{"compound": "c-BN(110) on a hexagonal CdSe(11-20) substrate", "method": "r2SCAN+rVV10", "work of separation [J/m²]": 0.30, "shortest distance across [Å]": 2.77, "interface dipole [eV]": 0.34}
{"compound": "Cd(0001) deposited on corundum-type Al2O3(01−12)", "method": "r2SCAN+rVV10", "remark": "this method failed a lab check: a work of adhesion's change between two substrates", "work of separation [J/m²]": 0.67, "work of adhesion (at most twice the metal's surface energy) [J/m²]": 0.67, "contact angle [degrees]": 63}
{"compound": "Cm AlGa3N4(010) [wurtzite (11-20)] on P-31m SrSb2O6(10-12)", "method": "r2SCAN+rVV10", "work of separation [J/m²]": 1.84, "shortest distance across [Å]": 1.83, "interface dipole [eV]": 0.68}
{"compound": "MAX-phase Zr2InN(0001) on an orthorhombic Zn2SnO4(010) [spinel (110)] substrate", "method": "r2SCAN+rVV10", "remark": "this method failed a lab check: work of separation", "work of separation [J/m²]": 4.99}
{"compound": "cubic InAs(110) on a cubic Y2O3(110) substrate", "method": "r2SCAN+rVV10", "work of separation [J/m²]": 0.64, "shortest distance across [Å]": 2.18, "interface dipole [eV]": 1.69}
{"compound": "cubic CsPbF3(110) on a hexagonal CdS(11-20) substrate", "method": "r2SCAN+rVV10", "work of separation [J/m²]": 0.47, "shortest distance across [Å]": 2.24, "interface dipole [eV]": -1.49}
{"compound": "Cmcm HfGe2(010) on P-4m2 InGaSb2(100) [zincblende (110)]", "method": "r2SCAN+rVV10", "remark": "this method failed a lab check: work of separation", "work of separation [J/m²]": 1.35}
{"compound": "4H SiC(10-10) on a tetragonal MgF2(110) substrate", "method": "r2SCAN+rVV10", "work of separation [J/m²]": 0.65, "shortest distance across [Å]": 1.72, "interface dipole [eV]": 0.60}
{"compound": "P42/m PdS(100) on Cmc21 Ag2GeS3(110)", "method": "r2SCAN+rVV10", "work of separation [J/m²]": 0.85, "shortest distance across [Å]": 2.11, "interface dipole [eV]": 0.10}
{"compound": "P63/m Nb3Se4(10-10) on Pca21 ZrO2(100)", "method": "r2SCAN+rVV10", "remark": "this method failed a lab check: work of separation", "work of separation [J/m²]": 1.13}
{"compound": "Pnma GeS(100) on C2/c Ta2O5(100)", "method": "r2SCAN+rVV10", "work of separation [J/m²]": 0.41, "shortest distance across [Å]": 2.31, "interface dipole [eV]": -0.15}
{"compound": "CsCl-type NdHg(110) on an antifluorite Rh2P(110) substrate", "method": "r2SCAN+rVV10", "work of separation [J/m²]": 3.26, "shortest distance across [Å]": 2.92, "contact potential [eV]": -1.48}
{"compound": "hexagonal WN(0001) on a hexagonal MoTe2(0001) substrate", "method": "r2SCAN+rVV10", "remark": "this method failed a lab check: work of separation", "work of separation [J/m²]": 1.58}
{"compound": "cubic PtAl(111) on a trigonal SrMg2Sb2(0001) substrate", "method": "r2SCAN+rVV10", "remark": "this method failed a lab check: work of separation", "work of separation [J/m²]": 1.88}
{"compound": "orthorhombic BaPd(010) on a hexagonal PtSn(10-11) substrate", "method": "r2SCAN+rVV10", "work of separation [J/m²]": 1.68, "shortest distance across [Å]": 2.78, "contact potential [eV]": -2.72}
{"compound": "hexagonal C(0001) on a rhombohedral CuInO2(01-12) substrate", "method": "r2SCAN+rVV10", "remark": "this method failed a lab check: work of separation", "work of separation [J/m²]": 0.39}
{"compound": "Pnma PtSi(011) on I-42d AgAlTe2(110)", "method": "r2SCAN+rVV10", "remark": "this method failed a lab check: work of separation", "work of separation [J/m²]": 0.93}
{"compound": "rhombohedral Bi(01-12) on a tetragonal CsAuCl3(001) substrate", "method": "r2SCAN+rVV10", "remark": "this method failed a lab check: work of separation", "work of separation [J/m²]": 0.19}
{"compound": "rock-salt CdO(100) on a hexagonal WSe2(0001) substrate", "method": "r2SCAN+rVV10", "work of separation [J/m²]": 0.53, "shortest distance across [Å]": 3.02, "interface dipole [eV]": 0.06}
{"compound": "tetragonal NbPd3(001) on a tetragonal Cu2CdGeSe4(001) substrate", "method": "r2SCAN+rVV10", "remark": "this method failed a lab check: work of separation", "work of separation [J/m²]": 2.72}
{"compound": "P21/m Ta2Se3(10-1) on Ia-3 Lu2O3(100)", "method": "r2SCAN+rVV10", "remark": "this method failed a lab check: work of separation", "work of separation [J/m²]": 1.20}
{"compound": "F-43m BP(110) on P63/mmc BaAgSb(10-10)", "method": "r2SCAN+rVV10", "work of separation [J/m²]": 0.83, "shortest distance across [Å]": 2.33, "interface dipole [eV]": 1.24}
{"compound": "cubic CoSi(110) on an orthorhombic FeSe2(101) substrate", "method": "r2SCAN+rVV10", "remark": "this method failed a lab check: work of separation", "work of separation [J/m²]": 1.25}
{"compound": "monoclinic Ni3Sn4(001) on a tetragonal BaHI(001) substrate", "method": "r2SCAN+rVV10", "remark": "this method failed a lab check: work of separation", "work of separation [J/m²]": 0.30}